First-principles data

amorphous InGaZnO4 (cooled at 270 K/ps), Ga atom (bonded to 5 O; 3.47 Å from the defect) at an O vacancy (charge 0; the missing O was bonded to 2 In and 2 Zn; nearest metals Zn at 1.5 Å, Zn at 1.9 Å, In at 1.9 Å, In at 2.4 Å and Ga at 3.5 Å) by LAK on r2SCAN geometries (remark: such values missed their lab check; a learned potential made the glass) => ⁷¹Ga NMR quadrupolar coupling parameter C_Q 23.2 MHz